Calculated properties

formula  symmetry  system  theory  remark  atomic volume [A^3/atom]
F₆OsRb  R3̄m, #166  -  vdW-DF2  -  17
Mn2N  P63/mmc  at 6 GPa  DFT (LDA)  -  8
Al₃As₂GaSb₂  Cm, #8  -  hybrid DFT (HSE06)  -  26
Hg₂SnTe₄Zn  Pmm2, #25  -  hybrid DFT (HSE06)  -  36
Al₄Ni  R3̄m, #166  -  DFT (r2SCAN)  -  14
Al₃AsSb₂  I4̄m2, #119  -  DFT (r2SCAN)  -  27
Al₂C₂La₃Ti₃  Fmmm, #69  -  OFR2  -  21
Al₄Cr₃Fe  P4/mmm, #123  -  PET-OMat-S (machine-learned potential)  not the ground state  13
CoNiAgIr  Pmm2  -  SevenNet-l3i5 (machine-learned potential)  -  14
PbRhTa  F4̄3m, #216  -  DFT (LDA)  -  19
Sr2YAuO6  Fm-3m  -  DFT-PBEsol  -  14
Au₂Si₅Sr₂Zn  Amm2, #38  uniaxial strain ε = -1% along [100]  mBEEF  -  19